Computed values

At the r2SCAN+U level, NiPdO3 [Imm2] shows a states at the Fermi level per eV per atom of its element (Ni 3d) of 0.017, a states at the Fermi level per eV per atom of its element (Pd 4d) of 0.088 and a states at the Fermi level per eV per atom of its element (O 2p) of 0.041.

According to r²SCAN, Rh2Ni6Fe [C2/m] has a states at the Fermi level per eV per atom of its element (Fe 3d) of 0.41, a states at the Fermi level per eV per atom of its element (Ni 3d) of 0.88 and a states at the Fermi level per eV per atom of its element (Rh 4d) of 0.67.

According to r²SCAN, Ca2AgZn3Ge4 [P-4m2] has a states at the Fermi level per eV per atom of its element (Ca 3d) of 0.21, a states at the Fermi level per eV per atom of its element (Ag 4d) of 0.090, a states at the Fermi level per eV per atom of its element (Zn 3d) of 0.014, a states at the Fermi level per eV per atom of its element (Ge 4s) of 0.045 and a states at the Fermi level per eV per atom of its element (Ge 4p) of 0.39.

According to r²SCAN, ZnPt9Sb2 [P4/mmm] has a states at the Fermi level per eV per atom of its element (Pt 5d) of 0.46, a states at the Fermi level per eV per atom of its element (Zn 3d) of 0.001, a states at the Fermi level per eV per atom of its element (Sb 5s) of 0.007 and a states at the Fermi level per eV per atom of its element (Sb 5p) of 0.13.

According to r²SCAN, Cu6ZrSi2 [P4/mmm] has a states at the Fermi level per eV per atom of its element (Zr 4d) of 0.76, a states at the Fermi level per eV per atom of its element (Cu 3d) of 0.12 and a states at the Fermi level per eV per atom of its element (Si 3p) of 0.31.

According to r²SCAN, Fe3Zr [R-3m] has a states at the Fermi level per eV per atom of its element (Zr 4d) of 0.37 and a states at the Fermi level per eV per atom of its element (Fe 3d) of 0.31.

At the r²SCAN level, Mo5As4 [I4/m] shows a states at the Fermi level per eV per atom of its element (Mo 4d) of 0.62, a states at the Fermi level per eV per atom of its element (As 4s) of 0.010 and a states at the Fermi level per eV per atom of its element (As 4p) of 0.092.

At the r²SCAN level, Al5ZnCu6 [Immm] shows a states at the Fermi level per eV per atom of its element (Cu 3d) of 0.051, a states at the Fermi level per eV per atom of its element (Zn 3d) of 0.010 and a states at the Fermi level per eV per atom of its element (Al 3p) of 0.15.

According to r²SCAN, HfMgSb [P4/nmm] has a states at the Fermi level per eV per atom of its element (Hf 5d) of 0.57, a states at the Fermi level per eV per atom of its element (Sb 5s) of 0.002 and a states at the Fermi level per eV per atom of its element (Sb 5p) of 0.061.

At the r2SCAN+rVV10 level, ScLa3Se4 [Cmmm] shows a states at the Fermi level per eV per atom of its element (La 5d) of 0.81, a states at the Fermi level per eV per atom of its element (La 4f) of 0.21, a states at the Fermi level per eV per atom of its element (Sc 3d) of 1.16 and a states at the Fermi level per eV per atom of its element (Se 4p) of 0.067.

According to r²SCAN, Pt3Si2 [Cmcm] has a states at the Fermi level per eV per atom of its element (Pt 5d) of 0.22 and a states at the Fermi level per eV per atom of its element (Si 3p) of 0.26.

At the r²SCAN level, RhPdTe [Pnma] shows a states at the Fermi level per eV per atom of its element (Pd 4d) of 0.33, a states at the Fermi level per eV per atom of its element (Rh 4d) of 0.68, a states at the Fermi level per eV per atom of its element (Te 5s) of 0.041 and a states at the Fermi level per eV per atom of its element (Te 5p) of 0.39.

According to r²SCAN, Zn5Ag2Pd [I4/mmm] has a states at the Fermi level per eV per atom of its element (Pd 4d) of 0.18, a states at the Fermi level per eV per atom of its element (Ag 4d) of 0.036 and a states at the Fermi level per eV per atom of its element (Zn 3d) of 0.005.

At the r²SCAN level, Co2FeCr [P4/mmm] shows a states at the Fermi level per eV per atom of its element (Cr 3d) of 0.49, a states at the Fermi level per eV per atom of its element (Fe 3d) of 0.25 and a states at the Fermi level per eV per atom of its element (Co 3d) of 0.88.

At the r²SCAN level, Y2CH2 [P-3m1] shows a states at the Fermi level per eV per atom of its element (Y 4d) of 0.11, a states at the Fermi level per eV per atom of its element (C 2p) of 0.028 and a states at the Fermi level per eV per atom of its element (H 1s) of 0.009.

According to r²SCAN, AlAg6Y2 [P-3m1] has a states at the Fermi level per eV per atom of its element (Y 4d) of 0.83, a states at the Fermi level per eV per atom of its element (Ag 4d) of 0.047 and a states at the Fermi level per eV per atom of its element (Al 3p) of 0.41.

According to r²SCAN, CoCrTi [Amm2] has a states at the Fermi level per eV per atom of its element (Ti 3d) of 0.75, a states at the Fermi level per eV per atom of its element (Cr 3d) of 0.73 and a states at the Fermi level per eV per atom of its element (Co 3d) of 0.93.

According to r²SCAN, Ti2Pd2Ag2InAl [P-4m2] has a states at the Fermi level per eV per atom of its element (Ti 3d) of 1.21, a states at the Fermi level per eV per atom of its element (Pd 4d) of 0.18, a states at the Fermi level per eV per atom of its element (Ag 4d) of 0.085, a states at the Fermi level per eV per atom of its element (In 5s) of 0.013, a states at the Fermi level per eV per atom of its element (In 5p) of 0.17 and a states at the Fermi level per eV per atom of its element (Al 3p) of 0.29.

At the r²SCAN level, Rh2NiSe4 [C2/m] shows a states at the Fermi level per eV per atom of its element (Ni 3d) of 0.47, a states at the Fermi level per eV per atom of its element (Rh 4d) of 0.29 and a states at the Fermi level per eV per atom of its element (Se 4p) of 0.26.

According to r2SCAN+rVV10, Sr3Ni2Cu2Sb4 [P-3m1] has a states at the Fermi level per eV per atom of its element (Sr 4d) of 0.41, a states at the Fermi level per eV per atom of its element (Ni 3d) of 0.87, a states at the Fermi level per eV per atom of its element (Cu 3d) of 0.074, a states at the Fermi level per eV per atom of its element (Sb 5s) of 0.021 and a states at the Fermi level per eV per atom of its element (Sb 5p) of 0.44.

At the r²SCAN level, GaRh2Sc4 [R-3m] shows a states at the Fermi level per eV per atom of its element (Sc 3d) of 0.59, a states at the Fermi level per eV per atom of its element (Rh 4d) of 0.19, a states at the Fermi level per eV per atom of its element (Ga 4s) of 0.068 and a states at the Fermi level per eV per atom of its element (Ga 4p) of 0.34.

At the r²SCAN level, In2PdZr6 [P-62m] shows a states at the Fermi level per eV per atom of its element (Zr 4d) of 1.02, a states at the Fermi level per eV per atom of its element (Pd 4d) of 0.14, a states at the Fermi level per eV per atom of its element (In 5s) of 0.020 and a states at the Fermi level per eV per atom of its element (In 5p) of 0.30.

At the r2SCAN+rVV10 level, NiSrSb [C2/m] shows a states at the Fermi level per eV per atom of its element (Sr 4d) of 0.28, a states at the Fermi level per eV per atom of its element (Ni 3d) of 1.00, a states at the Fermi level per eV per atom of its element (Sb 5s) of 0.016 and a states at the Fermi level per eV per atom of its element (Sb 5p) of 0.58.

At the r²SCAN level, BaLaZn2Si2 [P-3m1] shows a states at the Fermi level per eV per atom of its element (Ba 5d) of 1.11, a states at the Fermi level per eV per atom of its element (La 5d) of 1.32, a states at the Fermi level per eV per atom of its element (La 4f) of 0.070, a states at the Fermi level per eV per atom of its element (Zn 3d) of 0.010 and a states at the Fermi level per eV per atom of its element (Si 3p) of 0.16.

According to r²SCAN, In2Rh3Sc [P-3m1] has a states at the Fermi level per eV per atom of its element (Sc 3d) of 0.25, a states at the Fermi level per eV per atom of its element (Rh 4d) of 0.38, a states at the Fermi level per eV per atom of its element (In 5s) of 0.020 and a states at the Fermi level per eV per atom of its element (In 5p) of 0.22.

At the r²SCAN level, Rh4Sc4Y3 [Immm] shows a states at the Fermi level per eV per atom of its element (Y 4d) of 0.60, a states at the Fermi level per eV per atom of its element (Sc 3d) of 0.78 and a states at the Fermi level per eV per atom of its element (Rh 4d) of 0.19.

According to r2SCAN+rVV10, IrFrCl6 [R-3m] has a states at the Fermi level per eV per atom of its element (Ir 5d) of 2.05 and a states at the Fermi level per eV per atom of its element (Cl 3p) of 0.35.

According to r²SCAN, InV4C3 [P6_3/mmc] has a states at the Fermi level per eV per atom of its element (V 3d) of 0.73, a states at the Fermi level per eV per atom of its element (In 5s) of 0.001, a states at the Fermi level per eV per atom of its element (In 5p) of 0.067 and a states at the Fermi level per eV per atom of its element (C 2p) of 0.028.

According to r²SCAN, NbTaP [Pnma] has a states at the Fermi level per eV per atom of its element (Ta 5d) of 0.54, a states at the Fermi level per eV per atom of its element (Nb 4d) of 0.75 and a states at the Fermi level per eV per atom of its element (P 3p) of 0.089.

According to r²SCAN, PdRhZr4 [Cmmm] has a states at the Fermi level per eV per atom of its element (Zr 4d) of 0.64, a states at the Fermi level per eV per atom of its element (Rh 4d) of 0.37 and a states at the Fermi level per eV per atom of its element (Pd 4d) of 0.23.

According to r²SCAN, Zn4Ag3Mg2 [C2/m] has a states at the Fermi level per eV per atom of its element (Ag 4d) of 0.037 and a states at the Fermi level per eV per atom of its element (Zn 3d) of 0.004.

According to r²SCAN, IrSrAs2 [R-3m] has a states at the Fermi level per eV per atom of its element (Sr 4d) of 0.25, a states at the Fermi level per eV per atom of its element (Ir 5d) of 0.33, a states at the Fermi level per eV per atom of its element (As 4s) of 0.029 and a states at the Fermi level per eV per atom of its element (As 4p) of 0.44.